First-principles data

[HISS] an O vacancy with added F near the interface of SiO2 on the polar faces of GaN, 1.2 Å into the amorphous SiO2 from interface 1, the Ga face, (0001), of GaN against SiO2 (remark: one site in one model; a metastable level in HSE06; the same calculation in HSE06 missed its lab check): +1/0 CTL relative to the GaN VBM = 3.58 eV
[TASK] interstitial H near the interface of HfO2 on GaN(0001), 0.1 Å into the GaN from interface 2, the N face, (000-1), of GaN against HfO2, bonded to 1 N at charge +1, bonded to 2 Hf at charge -1 (remark: one site in one model; one charge is only metastable; the H stays a proton, with its electrons on the stack's own atoms; the same calculation in HSE06 missed its lab check): +1/0 CTL relative to the GaN VBM = 3.41 eV
[HSE06] V_N near the Al0.25Ga0.75N/GaN(0001) interface, with the Al0.25Ga0.75N pseudomorphic, 1.0 Å into the Al0.25Ga0.75N from interface 1, the Ga face, (0001), of GaN against Al0.25Ga0.75N (remark: one site in one model; this method missed its lab check): +3/+1 CTL relative to the GaN VBM = 0.47 eV, +1/0 CTL relative to the GaN VBM = 3.14 eV, 0/-1 CTL relative to the GaN VBM = 3.20 eV
[HSE06] an N vacancy near the interface of Al2SiO5 on GaN(0001), 1.5 Å into the GaN from interface 1, the Ga face, (0001), of GaN against Al2SiO5 (remark: one site in one model; one charge is only metastable; the defect moves or rebonds away from this site; this method missed its lab check): +1/0 CTL relative to the GaN VBM = 3.44 eV
[HISS] an N vacancy near the interface of Al2O3 on GaN(0001), 0.9 Å into the GaN from interface 2, the N face, (000-1), of GaN against Al2O3 (remark: one site in one model; one charge is only metastable; the same calculation in HSE06 missed its lab check): +1/0 CTL relative to the GaN VBM = 4.30 eV, 0/-1 CTL relative to the GaN VBM = 4.37 eV
[HSE06] Fe on Ga's site near the interface of Si3N4 on the polar faces of GaN, 3.2 Å into the GaN from interface 1, the Ga face, (0001), of GaN against Si3N4 (remark: one site in one model): 0/-1 CTL relative to the GaN VBM = 2.45 eV
[HSE06] V_Al near the Al0.5Ga0.5N/GaN(0001) interface, with the Al0.5Ga0.5N pseudomorphic, 3.5 Å into the Al0.5Ga0.5N from interface 2, the N face, (000-1), of GaN against Al0.5Ga0.5N, at a site bonded to 4 N (remark: one site in one model; a metastable level; the defect moves or rebonds away from this site; not converged with the cell's size; this method missed its lab check): +3/+2 CTL relative to the GaN VBM = 0.92 eV, E_CBM(GaN) − ε(+3/+2) = 2.29 eV, +3/+2 CTL relative to the Al0.5Ga0.5N VBM = 1.34 eV, E_CBM(Al0.5Ga0.5N) − ε(+3/+2) = 2.81 eV